We ran LDA+SOC on CeRh$_2$Ge$_2$ (cerium rhodium germanide) (space group I4/mmm) and found that its DOS within ~0.2 eV of E$_F$ is 1.779 states/eV per atom and its max. abs. orbital moment on a single atom is 0.234 μB.
We ran MACE-MPA-0 (machine-learned potential) on the Y$_\text{Np}$ defect (site 2 of 2) in Np (space group P4/nmm) (on 1 of 32 sublattice sites) and found that its ΔE$_{sub}$ is 1.84 eV.
We ran rMS-RPBEl on the Va$_\text{Mg}^{0}$ defect (site 2 of 5) in Mg$_{15}$Mn intermetallic (space group P-6m2) (supercell of 48 atoms) and found that its DOS within ~0.4 eV of E$_F$ is 0.404 states/eV per atom, its degree of spin polarisation around E$_F$ is -16.87 %, its total magnetic moment per cell is 12.08 μB and its maximum local spin moment is 4.012 μB.
When Ga$_2$Al$_4$AsP$_5$ (space group P1) is calculated with TASK, the theoretical energy band gap is 2.56 eV.